Calculated properties

Crystal & Symmetry & System & Theory & Volume [A^3/atom] \\
\hline
Hf2NbAu & P4/mmm & - & r²SCAN+SOC & 19.4 \\
KRbLaBiSe$_4$ & P2/m & - & r2SCAN & 32.6 \\
Au$_4$Zn$_2$Al intermetallic & I4/mmm & - & MACE-MPA-0 (machine-learned potential) & 17.6 \\
Ba2SrH3O3Br3 & R3 & +2% uniaxial strain along [11-20] & PBEsol & 20.5 \\
MgZrZn2 & Fm-3m & - & PBEsol & 17.1 \\
lead tin sulfide (PbSnS$_2$) & R$\bar{3}$m & (0001) plane strained biaxially by +1.5% & CHGNet 0.3.0 (machine-learned potential) & 26.1 \\
lanthanum platinum copper silicide (LaPt$_2$CuSi$_2$) & P$\bar{3}$m1 & - & r2SCAN & 17.8 \\
calcium tin germanide (CaSn$_2$Ge$_2$) & C2/m & - & HSE06 & 26.4 \\